{"compound": "gaseous V(NtBu)F3", "system": "name: (tert-butylimido)trifluorovanadium", "method": "ωB97M-V without VV10//ωB97X-D3(BJ)", "remark": "not checked against measurements", "isotropic static electronic polarizability [Å^3]": 13.8}
{"compound": "β-Si3N4(0001) with surface densities of 6.0 nm⁻² for NH2 and 6.0 nm⁻² for NH", "system": "band of the Si-N stretch of NH bonded to Hf and Si (mixed with the motion of the slab's own bonds; twist of NH2 bonded to Hf and Si; 2 modes per cell) at the reacting site before the step N-Hf(NH2)(NMe2)2* + NH3 → N-Hf(NH2)2(NMe2)* + HNMe2 (earlier: Hf(NMe2)4 binds at N-H and loses NMe2 as HNMe2, then NH3 replaces the grafted group's NMe2 with NH2, releasing HNMe2), 1.5 nm² supercell", "method": "r2SCAN+rVV10", "remark": "such values missed their lab check in r2SCAN+rVV10", "harmonic vibrational frequency of the band's lowest mode [cm-1]": 886, "highest harmonic normal-mode frequency within the band [cm-1]": 912}
{"compound": "Al7BN8", "space_group": "Cm", "system": "Ce on Al's site, an ordered alloy, on the 4b site with 4 N neighbours at a mean 1.90 Å", "method": "r2SCAN with HSE06 band edges", "remark": "such peaks were too low in GaN; not checked against measurements", "peak emission energy Eem for hole capture at charge 0 (if radiative) [eV]": 2.19}
{"compound": "monoclinic ZrO2", "system": "Ir_Zr defect, q = -2, S = 1/2, approximately C1 symmetry", "method": "r2SCAN on HSE06 geometries", "remark": "this charge is never the stable one", "total spin population on the Ir atoms [electrons]": 0.80, "total spin population on the O atoms [electrons]": 0.20, "total spin population on the Zr atoms [electrons]": 0.00}
{"compound": "dissociation of adsorbed MoO2Br2 into adsorbed MoO2Br and Br on B-precovered Mo(321) (16.2 B atoms per nm²)", "system": "1.11 nm² surface supercell", "method": "r2SCAN+rVV10//rev-vdW-DF2", "remark": "the same calculation in rev-vdW-DF2 missed its lab check on clean surfaces' barriers; the search may have missed a lower arrangement of the layer", "TS energy vs. gas-phase reactant [eV]": -3.30}
{"compound": "glassy Ga2O3", "system": "O atom (neighbours Ga at 1.81 Å (which has 4 O), Ga at 1.82 Å (4 O), Ga at 1.92 Å (3 O); 3.01 Å from the defect) at an O vacancy (charge 0; the missing O was bonded to 3 Ga; nearest metals Ga at 1.6 Å, Ga at 1.6 Å, Ga at 2.7 Å, Ga at 3.1 Å and Ga at 3.6 Å), 1 eV smearing, energy calibration from the experimental ZnO peak position", "method": "r2SCAN with a full core hole", "remark": "such values missed their lab check; a learned potential made the glass", "O K-edge onset energy (σ = 0.25 Mb) [eV]": 532.94, "O K-edge XAS centroid (528–548 eV) [eV]": 539.04, "photon energy of the 1st of 2 absorption maxima at the oxygen K edge [eV]": 536.1, "energy of the 2nd of 2 maxima in the oxygen K-edge X-ray absorption spectrum [eV]": 546.4}
{"compound": "gas-phase ligand exchange Nb((CH3)3CN)(N(CH3)2)3 + AlH(CH3)2 → NbH((CH3)3CN)(N(CH3)2)2 + Al(N(CH3)2)(CH3)2", "method": "ωB97X-D3(BJ)", "distance between the Nb and N atoms of the reacting bond in the first reactant [Å]": 2.00, "Mayer bond index for the Nb-N bond that reacts in the first reactant": 0.85, "Hirshfeld partial charge on the Nb atom of the first reactant [e]": 0.78, "Al–H bond length (reacting bond, second reactant) [Å]": 1.59, "Mayer bond order (MBO) of the reactive Al–H bond in the second reactant": 0.94, "charge on the aluminum centre in the second reactant by Hirshfeld partitioning [e]": 0.55}
{"compound": "V/N co-substituted tetragonal HfO2 of space group P42/nmc, with V on 12.5% of cation sites and N on 6.25% of anion sites", "system": "fully relaxed, single Hf28V4O60N4 SQS", "method": "r2SCAN meta-GGA", "remark": "not checked against measurements; the tetragonal cell is distorted, and is tetragonal only on average", "mean optical dielectric constant": 5.13}
{"compound": "Si(111), with one H on each top Si atom", "system": "reaction Si-H* + Zr(NMe2)4 → Si-Zr(NMe2)3* + HNMe2 (ligand exchange on a hydrogen-ended surface), 1.15 nm² cell", "method": "HSE06-D3(BJ)//r2SCAN+rVV10 with a ωB97M-V cluster correction", "remark": "not checked against measurements", "energy of adsorption of the unreacted species (exothermic taken as negative) [eV]": -0.74, "ΔE_rxn (separated reactants → separated products) [eV]": -0.36, "ΔE (separated reactants → adsorbed products, before desorption) [eV]": -0.68, "E_des of the gas-phase product [eV]": 0.32}
{"compound": "formation of solid TiSi2 from gaseous Ti(N(CH3)2)4 and 2 SiH2Cl2 with 2 HN(CH3)2, 2 CH3NCH2 and 4 HCl as gaseous by-products", "method": "optB88-vdW//rev-vdW-DF2", "remark": "this method missed its lab check, putting depositions too far uphill", "electronic energy of reaction [eV]": 6.00, "Gibbs free energy of reaction at 200 °C and 1 bar partial pressure of each gas [eV]": 2.57, "Gibbs free energy of reaction at 300 °C and 1 bar partial pressure of each gas [eV]": 1.90, "Gibbs free energy of reaction at 400 °C and 1 bar partial pressure of each gas [eV]": 1.23}
{"compound": "dissociation of adsorbed CH3CH2CH3 into CH3CHCH3* and H* on Al-terminated NiAl(100)", "method": "r2SCAN+rVV10//rev-vdW-DF2", "remark": "the same calculation in rev-vdW-DF2 missed its lab check", "forward activation barrier from the adsorbed reactant [eV]": 0.92, "TS energy vs. gas-phase reactant [eV]": 0.65}
{"compound": "GaN", "system": "Pb_Ga defect, -1 charge state, 1 × 10²⁰ defects per cm³, excluding scattering by free carriers, isotropic average", "method": "PBEsol (partly with r2SCAN force constants) + T-matrix and Boltzmann transport", "remark": "the same calculation in r2SCAN missed its lab check on dopants that give free carriers; the defect's scattering is probably a little low", "LTC at 300 K with the defect modelled solely by changes in interatomic force constants [W/(m K)]": 96.1}
{"compound": "clean AlN(11-20)", "system": "reaction PH3(g) → PH2* + H* (dissociative adsorption; PH2 goes to the Al atom and H to the N atom) at two bonded surface atoms (bare Al and bare N), 1.07 nm² cell", "method": "r2SCAN+rVV10", "remark": "charges from the smooth valence density", "total Bader charge of the incoming gas-phase atoms at the transition state [e]": -0.18, "summed Bader charge of the atoms from the gas phase in the adsorbed-product state [e]": -0.31}
{"compound": "HCOOH* dissociation to COOH* + H* on CO/Ir(211) with 9.1 CO species/nm²", "system": "1.09 nm² surface supercell", "method": "rev-vdW-DF2", "length of the breaking C-H bond in the transition state [Å]": 1.19, "imaginary frequency of the transition state (magnitude, rigid slab) [cm-1]": 166, "q_ads(TS), net Bader charge [e]": -0.10, "ΔE_ZPE‡ for the forward reaction [eV]": -0.12}
{"compound": "hydroxylated α-Al2O3(0001) surface with 15.3 nm⁻² of bridging OH", "system": "reaction O-H* + PCl3 → O-PCl2* + HCl (first ligand exchange), 1.37 nm² surface cell", "method": "RPBE//r2SCAN+rVV10", "remark": "not checked against measurements", "energy of adsorption of the unreacted species (exothermic taken as negative) [eV]": 0.21, "ΔE_rxn (separated reactants → separated products) [eV]": 0.25, "ΔE_rxn (separated reactants → separated products, best site found) [eV]": 0.12, "ΔE (separated reactants → adsorbed products, before desorption) [eV]": 0.16, "E_des of the gas-phase product [eV]": 0.10}
{"compound": "SiC", "space_group": "F-43m", "system": "P_C at the C core of the 90° Shockley partial dislocation, Burgers vector 1/6⟨112⟩, line along ⟨110⟩, glide plane (111), core structure: glide set, with the double-period reconstruction, one defect per 12.3 Å of line", "method": "HSE06 on r2SCAN geometries", "remark": "not checked against measurements", "ground-state charge of the core-segregated defect with EF at the middle of the band gap [e]": 1, "equilibrium charge state q in the bulk for EF = E_VBM + Eg/2 [e]": 1}
{"compound": "bilayer of GaSe-type Ga2SSe (S-Ga-Ga-Se from the bottom) midway between AbbA BaaB and AbbA CbbC stacking", "system": "sites labeled bottom to top, uppercase for anions and lowercase for cations", "method": "optB86b-vdW", "remark": "not checked against measurements; sensitive to the choice of valence shells", "relative stacking energy (reference: AbbA BaaB) [meV per unit cell]": 12.83, "vertical distance between the nearest atomic planes of adjacent layers [Å]": 3.288}
{"compound": "zinc-blende Si0.5Ge0.5", "system": "(Sb_Si + P_Ge) complex, an ordered alloy, charge +1, spin 1/2, about C3v symmetry, nucleus: Si with 4 Ge at 2.40 Å, 10.25 Å from the atom with the most spin, mean of 3 alike", "method": "PBEsol on HSE06 geometries", "net unpaired spin inside the atomic Voronoi polyhedron [electrons]": 0.009}
{"compound": "H2O2/wz-ZnO(10-10) (clean)", "system": "coverage 0.75 × 10¹⁴ cm⁻², molecular state", "method": "rev-vdW-DF2//r2SCAN+rVV10", "Ead (negative values indicate attraction to the surface) [eV]": -1.44}
{"compound": "rock salt-type Al0.67Sc0.33N:Ca,Si (8.33% Ca, 8.33% Si, relative to all cations)", "system": "fully relaxed, single Al24Sc16Si4Ca4N48 SQS", "method": "r2SCAN+rVV10", "average volume per cation [Å^3]": 19.65}
{"compound": "O adsorbed on clean InP(110), coverage 4.1 nm⁻²", "system": "removal of one surface atom as In(g), surface unit cell of 1.47 nm²", "method": "rev-vdW-DF2//r2SCAN+rVV10", "remark": "not checked against measurements; a rebuilt layer, which a real surface needn't reach; an upper bound", "energy of removal at the most favourable site found, using surface ligands where any are needed [eV]": 3.23}
{"compound": "gas-phase dissociation SbCl3(PMe3)⁺ (in loosely held pieces) → SbCl2(PMe3)⁺ + Cl", "method": "ωB97M-V//ωB97X-D3(BJ)", "remark": "not checked against measurements", "0 K dissociation energy [eV]": 1.41}
{"compound": "antiferrodistortive SrTiO3", "system": "Mg_Ti defect, μ_tot(q = 0) = 0 μB, μ_tot(q = -1) = 1 μB, q = -1 in a metastable atomic configuration", "method": "HSE06 hybrid DFT", "remark": "one charge is never the lowest (negative U); one vibration describes it poorly; depends on the cell's size; may include a distortion of the host itself; from an extrapolated curve; such values missed their lab check", "Huang–Rhys factor S for relaxation in charge state 0 from the geometry of charge state -1": 70, "Huang–Rhys factor S for relaxation in charge state -1 from the geometry of charge state 0": 160}
{"compound": "hexagonal La2O3(0001) hydroxylated to 10.0 OH/nm²", "system": "reaction O-H* + La(iPrCp)3 → O-La(iPrCp)2* + iPrCpH (first ligand exchange), surface cell area 1.20 nm²", "method": "r2SCAN+rVV10", "remark": "crowded by its periodic images", "q_Bader of the reacting H atom at the TS [e]": 0.37, "q_Bader of the reacting La atom at the TS [e]": 2.02}